Au1 La1 Pd1 Sn1 (P-6m2) was studied in DFT (r2SCAN), where its absorption of a small sphere in water (400 to 700 nm) equals 21 μm²/μm³ and its absorption of a small sphere in water (700 to 1350 nm) equals 7.9 μm²/μm³.
Within DFT (r2SCAN), ZrCoRhIn (F-43m) is found to have an absorption of a small sphere in water (400 to 700 nm) of 10 μm²/μm³ and an absorption of a small sphere in water (700 to 1350 nm) of 5.3 μm²/μm³.